Computed values

With PBEsol, we obtain for the (001) face of paratellurite (tellurium dioxide) (film 11.2 angstroms in thickness) a ⟨dNN⟩ of 1.901 angstrom, a distance between the top and bottom atomic planes of the slab of 10.11 angstrom and a shortest nearest-neighbor distance of 1.897 angstrom.

Calculations on LaYNb2O8 in C2 with HSE06 (remark: doubtful: it includes the strain energy of another functional's geometry) yield a mixing enthalpy with respect to C2/c LaNbO₄ and C2/c YNbO₄ of 13.43 meV/atom.

Calculations on Co substituting for Ni in Pt3NiAl4 in R3 (1 in 4) with MACE-MPA-0 (machine-learned potential) yield a substitutional energy of 0.4 eV.

Calculations on Pb₄S₃O in Pm with rVV10 (remark: doubtful: the cell and its end members may not have kept one structure) yield a mixing enthalpy with respect to Pbcm PbO and Pbcm PbS of 98.61 meV/atom.

Calculations on the Ir_{W} (q = 0) defect in IrWO₅ in Amm2 (pure-element reservoirs, 28-atom supercell) with PBEsol yield an E_form of 5.3 eV.

With HSE06@PBE, we obtain for the (0001) face of α-quartz silica in P3₂21 (film 10.9 angstroms in thickness) an IP of 9.8 eV. As measured, SiO2 (amorphous) has an ionisation energy of 9.4 eV.

Calculations on ordered In₀.₈Ga₀.₂As in Imm2 with SevenNet-0 (machine-learned potential) yield a Debye characteristic temperature from elastic data of 204.3 K.

Calculations on the (100) face of β-NaFeO2-type zinc germanium nitride (film 5.4 angstroms in thickness) with PBEsol yield a calculated min. direct gap of 1.583 eV. Experimentally, bulk ZnGeN2 (orthorhombic, Pna21) has a band gap of 3.3 eV.

With PBEsol, we obtain for Co in Fm-3m (remark: doubtful) a DOS within ~0.4 eV of EF of 1.143 states/eV per atom.

Calculations on the (100) surface of Cd2SeS in Pmn21 (4.3 Å film) with HSE06@PBE yield a calculated VBM–CBM gap of 2.8 eV.

With PBE, we obtain for the (100) face of InAlO₃ in C2/m (film 19.2 angstroms in thickness) a ⟨dNN⟩ of 1.860 angstrom, a distance between the top and bottom atomic planes of the slab of 17.01 angstrom and a shortest nearest-neighbor distance of 1.763 angstrom.

Calculations on the Au_{Cr} (q = 0) defect in CrAu₇ in Fm3̄m (32 atoms per supercell) with PBEsol yield a DOS within ~0.4 eV of EF of 0.347 states/eV per atom, a spin polarization around the Fermi energy of 1.99 %, a net μ_spin per cell of 12.81 μB and a largest single-site spin moment (m_max) of 3.619 μB.

With LDA, we obtain for a neutral Ga vacancy (site 4 of 4) in Ga4TeSe3 in P3m1 (32-atom cell) (remark: doubtful) a net μ_spin per cell of 0.222 μB and a largest single-site spin moment (m_max) of 0.058 μB.

Calculations on GeSi₃C₃Sn in P3m1 with PET-MAD-S 1.6 (machine-learned potential) yield a ΔHf of 0.3 eV per atom.

Calculations on ordered In₁.₅Ga₀.₅O₃ in R3 with MACE-MPA-0 (machine-learned potential) yield a ΔHf of -1.8 eV per atom.

Calculations on the Vac_{Ni} (q = 0) defect in NiAl₂ in P3̄m1 (in the nickel-rich limit, using a cell of 27 atoms) with PBEsol yield an E_form of 1.7 eV.